Calculations on one Ne atom in a-TiSi₂O₆ (at one cell's bottleneck, in a ring of 3 Ti, 4 Si and 7 O atoms, centred 2.22 Å from the nearest atom of the undisturbed glass, closest contact Ne to O 2.40 Å) with rev-vdW-DF2 on r2SCAN+rVV10 geometries (remark: not checked against measurements; a learned potential made the glass; counted from a lower form of the glass) yield a bottleneck energy of the easiest diffusion path through the glass, relative to the most stable site of 0.65 eV.

Calculations on one HCl molecule in a-GeSe₂ (in the limiting constriction of one cell, whose centre lies 1.69 Å from the nearest atom of the undistorted network, shortest contact 2.20 Å for H···Se) with PBE0-D3(BJ) on r2SCAN+rVV10 geometries (remark: not checked against measurements; a learned potential made the glass; the gas only turns or shifts at the saddle; the barrier is only a lower bound for its path; a lower path may be missing; counted from a lower form of the glass; the top is approximate, as no saddle converged) yield a bottleneck energy of the easiest diffusion path through the glass, relative to the most stable site of 1.11 eV.

With rev-vdW-DF2 on r2SCAN+rVV10 geometries, we obtain for one He atom in amorphous Ta3N5 (remark: not checked against measurements; a learned potential made the glass; in some cells counted from a lower form of the glass) an overall diffusion barrier along the optimal minimum-energy path (MEP) through the glass, referenced to the lowest-energy site (5-cell median) of 1.63 eV.